{"formula": "the gas-phase protolysis RuOF4 + HI → RuOF3I + HF", "xc": "ωB97X-D3(BJ)", "length of the newly formed Ru–I bond in the first product [Å]": 2.52, "BO_Mayer(Ru–I) of the new bond in product 1": 1.15, "charge on Ru in the first product from Hirshfeld population analysis [e]": 0.83, "interatomic distance R(H-F) of the newly created bond in the second product [Å]": 0.93, "second-product Mayer bond order for the newly created H–F bond": 0.97}
{"formula": "P42/nmc tetragonal Hf₀.₅Zr₀.₅O₂ containing 6.25% aluminum and 6.25% tantalum on the metal sites", "case": "0% biaxial strain relative to the polar phase's (001) plane, lowest-energy orientation for this phase, one Hf₁₄Zr₁₄Al₂Ta₂O₆₄ SQS cell", "xc": "r²SCAN+rVV10", "remark": "not checked against measurements; the tetragonal cell is distorted, and is tetragonal only on average", "pseudocubic lattice parameter, shortest axis [Å]": 4.998, "intermediate pseudocubic lattice parameter [Å]": 5.054, "long-axis lattice parameter of the pseudocubic cell [Å]": 5.252}
{"formula": "Hf₀.₅Zr₀.₅O₂ (polar orthorhombic, No. 29) doped with Al on 6.25% of cation sites and Cl on 3.12% of anion sites", "case": "zero external stress, one special quasi-random Hf₁₅Zr₁₅Al₂O₆₂Cl₂ cell, domain-wall-free switching with interchange of the spacer and polar layers", "xc": "DFT (PBEsol)", "remark": "not checked against measurements", "ferroelectric switching barrier [meV per formula unit]": 38.4, "energy of the switched state relative to the initial state, with the dopant sites unchanged [meV per formula unit]": 29.7, "half of the polarisation reversal 2P_s along the c-axis [μC cm⁻²]": 37.2}
{"formula": "interstitial O in non-crystalline In-Zn oxide of metal ratio In:Zn = 5:1", "case": "site hosting a peroxide (O–O) dimer at q = 0, O neighbours In at 2.19, 2.20, 2.64 Å and O neighbours In at 2.13, 2.29 Å, n-type limit with EF at the CBM, O chemical potential from ½O₂", "xc": "HSE06 hybrid DFT", "remark": "a learned potential made the glass; not checked against measurements, and a related check on crystals missed; one site in one model", "formation energy of the defect in the -2 charge state [eV]": -0.33}
{"formula": "CoSi", "sg": "P2₁3, no. 198", "case": "N bound to the Si vacancy, nearest neighbors of N: 3 Co", "xc": "r2SCAN meta-GGA", "remark": "rough, from a coarse k-mesh", "trace of the relaxation volume tensor [Å3]": 0.9}
{"formula": "1st TS of Si-N scission in SiCN wet etching (etchant H₃PO₄, water solvent, cluster model SiF₃-N(CH₃)₂)", "case": "3 further explicit waters, etchant at 1 mol/L, associative path; at this point: Si-O forms and 4 H transfers", "xc": "B3LYP-D4/C-PCM", "length of the Si–N bond to the leaving group [Å]": 1.743, "imaginary frequency magnitude [cm-1]": 870, "r(Si–O, forming) [Å]": 2.814, "bond angle between the attacking and departing groups [deg]": 78}
{"formula": "amorphous-phase TiSi₂O₆", "case": "one Xe atom, at the minimum-energy site of one simulation cell, centre 3.24 Å from the closest atom of the guest-free glass, closest contact Xe···O = 3.39 Å", "xc": "r²SCAN on r²SCAN+rVV10 geometries", "remark": "not checked against measurements; a learned potential made the glass; bonds of the glass change", "ΔE_sol (free gas → dissolved state, negative if exothermic) [eV]": 0.06}
{"formula": "oxidation of the Ge–Si bond in Ge(OSiH₃)₂(SiH₃)-SiH₃ (a cluster model of native-oxide-covered SiGe) by aqueous H₂O₂", "case": "3 more waters included explicitly, 1 mol dm⁻³ etchant, oxidation proceeds stepwise", "xc": "ωB97M-V/SMD//B3LYP-D4", "remark": "this method missed its lab check; the change with temperature is unreliable; ωB97M-V's barriers for Ge and SiGe are far above those from measured etch rates", "Gibbs free energy barrier at 80 °C (largest rise from the reactants or any preceding minimum) [kJ/mol]": 95.8, "decadic logarithm of the Eyring–Polanyi rate per bond in s⁻¹ at 80 °C with etchant at 1 mol dm⁻³": -1.3}